Computed values

formula  system  theory  substitution energy [eV]
2H-zinc selenide  N_Se defect, site fraction 1/18  SevenNet-l3i5 (machine-learned potential)  2.7